Calculated properties

MACE-MPA-0 (machine-learned potential) run on trigonal LaNdO3 (#156) finished: lowest optical phonon at the zone centre (negative if imaginary) = 96.38 cm⁻¹
PET-OMat-S (machine-learned potential) run on rhombohedral CdGeMgO6W (#146) finished: lowest optical phonon at the zone centre (negative if imaginary) = 53.05 cm⁻¹
SevenNet-0+D3(BJ) (machine-learned potential) run on GaS (R-3m), -1.2% biaxial strain in the (0001) plane finished: lowest optical phonon at the zone centre (negative if imaginary) = 53.52 cm⁻¹
LDA run on rhombohedral CGeMgSe (#160) finished: lowest optical phonon at the zone centre (negative if imaginary) = 107.2 cm⁻¹
PBEsol run on 4H-zinc sulphide, +1.6% (0001) biaxial strain, out-of-plane dimension fixed finished: lowest optical phonon at the zone centre (negative if imaginary) = 53.32 cm⁻¹
PBE run on cubic AuGaLi2 (#216) finished: lowest optical phonon at the zone centre (negative if imaginary) = 125.0 cm⁻¹
MACE-MPA-0 (machine-learned potential) run on trigonal N3Ta2W (#143) finished: lowest optical phonon at the zone centre (negative if imaginary) = 63.11 cm⁻¹
PET-OMat-S (machine-learned potential) run on NaCl (P63/mmc) finished: lowest optical phonon at the zone centre (negative if imaginary) = 81.31 cm⁻¹
PBE run on cubic lead metasilicate (#221), -0.8% (111) biaxial strain finished: lowest optical phonon at the zone centre (negative if imaginary) = 123.9 cm⁻¹, mean electronic relative permittivity = 5.925, long-wavelength refractive index (mean over directions) = 2.434, birefringence (extraordinary less ordinary index) = -0.001 [experiment: unstrained PbSiO3 (alamosite, P2/c): size of the birefringence = 0.021 (single crystal, at 589 nm); unstrained PbSiO3 (monoclinic): refractive index = 1.961 (at 589 nm, anisotropic crystal)]
PBE run on HfTiO4 (P-421m) finished: lowest optical phonon at the zone centre (negative if imaginary) = -43.86 cm⁻¹, mean electronic relative permittivity = 6.086, long-wavelength refractive index (mean over directions) = 2.467, birefringence (extraordinary less ordinary index) = 0.150 [experiment: HfTiO4 (orthorhombic, Pbcn): refractive index = 2.08 (film, at 550 nm, as deposited, XPS Hf:Ti 0.48:0.52)]
PBE run on tetragonal Ag2Sc (#139), uniaxial strain ε = +0.5% along [110] finished: lowest optical phonon at the zone centre (negative if imaginary) = 116.6 cm⁻¹
r2SCAN run on rhombohedral ordered Sc0.5In0.5N (#166), uniaxial ε_[0001] = -4.5%, ε⊥ = 0 finished: lowest optical phonon at the zone centre (negative if imaginary) = 163.5 cm⁻¹
r2SCAN run on tetragonal CNTiZr (#123), uniaxial ε_[100] = +3%, ε⊥ = 0 finished: lowest optical phonon at the zone centre (negative if imaginary) = 196.2 cm⁻¹
PBE run on trigonal ordered Sn0.5Ge0.25Si0.25 (#156), pressure: 3 GPa finished: lowest optical phonon at the zone centre (negative if imaginary) = 37.00 cm⁻¹
CHGNet 0.3.0 (machine-learned potential) run on C11b molybdenum digermanide, +1% (001) biaxial strain, out-of-plane dimension fixed finished: lowest optical phonon at the zone centre (negative if imaginary) = -27.13 cm⁻¹
PET-OMat-S (machine-learned potential) run on hexagonal Hg2La (#191), lattice fixed to that of LaGa2 finished: lowest optical phonon at the zone centre (negative if imaginary) = -80.62 cm⁻¹